r2SCAN predicts that an extra Ag atom in amorphous Si2N2O (charge -1, Fermi level at mid-gap, mean over cells' lowest sites) (remark: not checked against measurements; a learned potential made the glass; the guest binds to a flaw of the glass in some cells) has a solution energy relative to bulk Ag of 2.10 eV and an insertion energy relative to an isolated Ag atom of -0.78 eV.